Calculations on the bond scission of adsorbed CH3N(CH3)CHCH2 that gives N(CH3)2* and CH2CH* on the Al-terminated (100) surface of NiAl with rev-vdW-DF2 yield a C–N distance in the transition state, breaking bond of 2.46 Å, a magnitude of the TS imaginary frequency with the slab atoms held fixed of 242 1/cm, a Bader charge on the adsorbate in the transition state (net) of -1.72 e and a ZPE(TS) − ZPE(reactant state) of -0.16 eV.
Calculations on decomposition of RuCl2(CO)3* to RuCl(CO)3* + Cl* on Ru/Si-terminated RuSi(110) in the CsCl structure type, preloaded with 4.1 I/nm² (0.97 nm² cell) with rev-vdW-DF2 yield a Ru–Cl distance in the transition state, breaking bond of 4.04 Å, a magnitude of the TS imaginary frequency with the slab atoms held fixed of 28 1/cm, a Bader charge on the adsorbate in the transition state (net) of -0.57 e and a ZPE(TS) − ZPE(reactant state) of -0.04 eV.
With r2SCAN+rVV10, we obtain for CO adsorbed on amorphous Ta2O5 with 4.7 OH per nm² (coverage 0.79 per nm², intact) (remark: one small patch, and a learned potential made the glass; the surface is metastable, as it has a lower form) a q_ads (Bader, net) of 0.02 e and an adsorbate-induced shift of the vacuum level of -0.09 eV.
With RPBE on r2SCAN geometries, we obtain for a rhodium atom occupying a silicon lattice site in Ni2Si (space group Pnma) (rich limits set by the pure elements or spontaneous vacancies, ignoring other compounds) (remark: not checked against measurements) a heat of solution of bulk rhodium at the Ni-rich limit of 0.51 eV and a heat of solution of bulk rhodium at the Si-rich limit of 2.06 eV.
With HSE, we obtain for the complex formed by a chlorine atom occupying an oxygen lattice site and a gallium atom occupying a zirconium lattice site in monoclinic ZrO2 (space group P2_1/c) (charge -1, spin 1/2, on the O site with 3 Zr at a mean 2.09 Å, about C1 symmetry, nucleus: Zr with 7 O at 2.05 to 2.30 Å, 3.29 Å from the atom with the most spin) (remark: this charge is never the stable one) a spin-up minus spin-down electron count in the atom's Voronoi cell of 0.039 electrons, a l = 0 projected spin population in the atom's PAW sphere of 0.003 electrons and a d-orbital spin population in the atom's PAW sphere of 0.027 electrons.
With r2SCAN+rVV10, we obtain for the band of the N-C stretch of CH3 bonded to N (mixed with the N-C stretch of CH2 bonded to C and N; the highest in wavenumber of 3 such; one mode per cell) at the reacting site after the step O-H* + Hf(NEtMe)4 → O-Hf(NEtMe)3* + HNEtMe on amorphous SiO2 with 4.1 OH per nm² (1.5 nm² cell) (remark: one small patch, and a learned potential made the glass; the product may have lower forms) an average length of the stretching bonds of 1.446 Å, an axial component of the bond's Cartesian interatomic force constant of 21.0 eV/Å² and a relative weight of the specified vibration in the band of 41 %.
Calculations on CH3OH on CH2CHCH2/Ir(111) at a precoverage of 2.9 CH2CHCH2/nm² (1.03 nm² cell) with r2SCAN+rVV10//rev-vdW-DF2 (remark: the same calculation in rev-vdW-DF2 missed its lab check on clean surfaces; it binds differently on the clean surface) yield an adsorption energy relative to that on the clean surface (positive = destabilized) of 0.29 eV.
With binary-encounter-Bethe (BEB) theory on G0W0 levels//ωB97X-D3(BJ), we obtain for gaseous HfPhCl3 (name: trichloro(phenyl)hafnium) (remark: not checked against measurements) an electron-impact ionization rate constant (Maxwellian EEDF, Te = 2 eV) of 7e-16 m³/s, an electron-impact ionization rate constant (Maxwellian EEDF, Te = 3 eV) of 5.9e-15 m³/s, an electron-impact ionization rate constant (Maxwellian EEDF, Te = 5 eV) of 3.9e-14 m³/s and an electron-impact ionization rate constant (Maxwellian EEDF, Te = 10 eV) of 2e-13 m³/s.
Calculations on an O vacancy near the o-HfO2(100)/a-Al2O3 interface (5.9 Å into the orthorhombic HfO2 from interface 1, at a site bonded to 3 Hf) with HSE (remark: one site in one model; a metastable level; the defect moves or rebonds away from this site; this method missed its lab check; includes rebonding) yield an optical (+1 → +2) transition level above the o-HfO2 VBM of 2.52 eV and a ΔQ (+2/+1) of 15.8 amu^½ Å.
With rev-vdW-DF2, we obtain for HCOO(ads) on Rh(211) (1.7 CH3C5H4/nm² preadsorbed) (1.78 nm² cell) (remark: the layer has a lower arrangement that the search missed) a shortest interfacial O–Rh bond, adsorbate O to surface Rh of 2.10 Å, a longest O–C bond in the adsorbed species of 1.27 Å and a r(C–H) within the adsorbate of 1.11 Å.
With r²SCAN, we obtain for an In atom (bonded to 6 O; to 5 O without the defect; 3.70 Å from the defect) at an O vacancy holding one H (charge +1; as H on metal; the missing O was bonded to 4 In and 1 Zn; nearest metals Zn at 2.1 Å, In at 2.3 Å, In at 2.3 Å, In at 2.5 Å and In at 2.7 Å) in In-Zn-O in the amorphous phase (In:Zn at. ratio 2:1) (remark: such values missed their lab check, which had only other elements; a learned potential made the glass) a C_Q(¹¹⁵In) of 126 MHz and a η (EFG) of 0.66.
Calculations on a single In adatom on TiN(111), with a full layer of NH in the places of the next N with RPBE (remark: the same calculation in r2SCAN+rVV10 missed its lab check on barriers; an idealized termination) yield a hopping diffusion barrier E_hop along the lowest-barrier direction of 0.195 eV.